First-principles data

LDA run on Al2Rh3Nb (space group #123), on the lattice of NbRh3Ga2 finished: density of states within about 0.2 eV of the Fermi level = 0.351 states/eV per atom
AM05 run on Pb4PdPt (space group #123) finished: density of states within about 0.2 eV of the Fermi level = 0.501 states/eV per atom
HSE run on NbHf3C2N2 (space group #25) finished: density of states within about 0.2 eV of the Fermi level = 0.208 states/eV per atom
WC run on AlLa7 (space group #225), on the lattice of La7In finished: density of states within about 0.2 eV of the Fermi level = 1.412 states/eV per atom
r²SCAN run on WZrGe2Si2 (space group #99) finished: density of states within about 0.2 eV of the Fermi level = 0.266 states/eV per atom, Drude plasma energy (mean over directions) = 4.840 eV, Drude plasma energy (in the basal plane) = 5.359 eV, Drude plasma energy (along c) = 3.586 eV, resistivity times mean free path, ρλ (mean over directions) = 16.06 10⁻¹⁶ Ω m², resistivity times mean free path, ρλ (in the basal plane) = 13.13 10⁻¹⁶ Ω m²
HSE run on orthorhombic tungsten diphosphide, +2.25% shear strain between [010] and [100] finished: density of states within about 0.2 eV of the Fermi level = 0.138 states/eV per atom
PBEsol+D3(BJ) run on Si5C (space group I-4m2) finished: density of states within about 0.2 eV of the Fermi level = 0.055 states/eV per atom
HSE run on Fe5W3 (space group #123) finished: density of states within about 0.2 eV of the Fermi level = 0.286 states/eV per atom, spin polarisation near the Fermi level = 21.75 %, shear modulus (Hill average) = 89.51 GPa, Young's modulus (Hill average) = 234.4 GPa, elastic constant C11 = 325.1 GPa, elastic constant C12 = 149.2 GPa
r²SCAN run on CuPd4Si3 (space group #123) finished: density of states within about 0.2 eV of the Fermi level = 0.338 states/eV per atom
AM05 run on Hf3N2 (space group R3m) finished: density of states within about 0.2 eV of the Fermi level = 0.613 states/eV per atom
LDA run on Ti5Mo3 (space group Im-3m) finished: density of states within about 0.2 eV of the Fermi level = 1.571 states/eV per atom, shear modulus (Hill average) = 34.42 GPa, Young's modulus (Hill average) = 97.05 GPa, elastic constant C11 = 235.5 GPa, elastic constant C12 = 151.1 GPa, elastic constant C44 = 30.04 GPa
AM05 run on Al3AuCa3Ge2 (space group #189) finished: density of states within about 0.2 eV of the Fermi level = 0.191 states/eV per atom
GGA-PBEsol run on TlGeP (space group #156) finished: density of states within about 0.2 eV of the Fermi level = 0.043 states/eV per atom, shear modulus (Hill average) = 30.94 GPa, Young's modulus (Hill average) = 78.43 GPa, elastic constant C11 = 99.92 GPa, elastic constant C12 = 34.31 GPa, elastic constant C13 = 29.31 GPa
GGA-PBEsol run on Cu2CaC2 (space group #70), on the lattice of CaRu2C2 finished: density of states within about 0.2 eV of the Fermi level = 0.571 states/eV per atom
HSE run on In2NSb (space group #160) finished: density of states within about 0.2 eV of the Fermi level = 0.359 states/eV per atom
rev-vdW-DF2 run on SnPdSc (space group #216), on the lattice of ScNiSn finished: density of states within about 0.2 eV of the Fermi level = 0.914 states/eV per atom, mean Fermi velocity = 3.381 10⁵ m/s
GGA-PBEsol run on AlLu2Si2 (space group #71), on the lattice of Hf2AlSi2 finished: density of states within about 0.2 eV of the Fermi level = 0.424 states/eV per atom, Drude plasma energy (mean over directions) = 4.632 eV, resistivity times mean free path, ρλ (mean over directions) = 13.66 10⁻¹⁶ Ω m²
GGA-PBEsol run on Ag3Zr2 (space group #129), +2% biaxial strain in the (100) plane, other dimensions held finished: density of states within about 0.2 eV of the Fermi level = 0.632 states/eV per atom, energy relative to the unstrained cell = 11.70 meV/atom, mean in-plane stress, positive in tension = 4.774 GPa
N12 run on Pd3Zr2Si (space group #166) finished: density of states within about 0.2 eV of the Fermi level = 1.441 states/eV per atom
r2SCAN+rVV10 run on Cu4Au (space group #87) finished: density of states within about 0.2 eV of the Fermi level = 0.282 states/eV per atom
LDA run on MoTaAs2 (space group #44) finished: density of states within about 0.2 eV of the Fermi level = 0.359 states/eV per atom, mean Fermi velocity = 4.753 10⁵ m/s
optB86b-vdW run on Ni2FeTe4 (space group #12) finished: density of states within about 0.2 eV of the Fermi level = 0.810 states/eV per atom
GGA-PBEsol run on PdMoGeSi (space group #31) finished: density of states within about 0.2 eV of the Fermi level = 0.642 states/eV per atom, shear modulus (Hill average) = 65.06 GPa, Young's modulus (Hill average) = 174.1 GPa, Poisson's ratio (Hill average) = 0.338, longitudinal speed of sound in a polycrystal = 5.624 km/s, transverse speed of sound in a polycrystal = 2.781 km/s
r²SCAN run on Zr2TaCN (space group C2), on the lattice of Zr2VCN finished: density of states within about 0.2 eV of the Fermi level = 0.313 states/eV per atom
OFR2 run on B2 PdCu (space group Pm-3m) finished: density of states within about 0.2 eV of the Fermi level = 0.990 states/eV per atom, mean Fermi velocity = 3.013 10⁵ m/s
rev-vdW-DF2 run on Hf3Sn (space group Pm-3n), on the lattice of Nb3Sn finished: density of states within about 0.2 eV of the Fermi level = 1.078 states/eV per atom
HSE run on HfSc2O2 (space group #71) finished: density of states within about 0.2 eV of the Fermi level = 0.353 states/eV per atom, shear modulus (Hill average) = 91.84 GPa, Young's modulus (Hill average) = 231.0 GPa, Poisson's ratio (Hill average) = 0.257, longitudinal speed of sound in a polycrystal = 6.176 km/s, transverse speed of sound in a polycrystal = 3.530 km/s
HSE run on hcp Al (space group P63/mmc), +1.6% uniaxial strain along [0001] (remark: doubtful: the k-mesh, or the interpolation on it, may be too coarse) finished: density of states within about 0.2 eV of the Fermi level = 0.382 states/eV per atom
HSE run on Ag3Au2 (space group #166) finished: density of states within about 0.2 eV of the Fermi level = 0.228 states/eV per atom
GGA-PBEsol run on CuYGe (space group P63mc) finished: density of states within about 0.2 eV of the Fermi level = 0.218 states/eV per atom, shear modulus (Hill average) = 59.60 GPa, Young's modulus (Hill average) = 147.9 GPa, elastic constant C11 = 209.0 GPa, elastic constant C12 = 65.27 GPa, elastic constant C13 = 70.07 GPa
GGA-PBEsol run on BeMn3Ta2 (space group #166) finished: density of states within about 0.2 eV of the Fermi level = 1.148 states/eV per atom, shear modulus (Hill average) = 110.5 GPa, Young's modulus (Hill average) = 289.7 GPa, elastic constant C11 = 410.5 GPa, elastic constant C12 = 218.4 GPa, elastic constant C13 = 158.1 GPa
HSE run on NiCoBaP2 (space group #119) finished: density of states within about 0.2 eV of the Fermi level = 0.356 states/eV per atom, spin polarisation near the Fermi level = 30.77 %, largest spin moment on one atom = 1.528 μB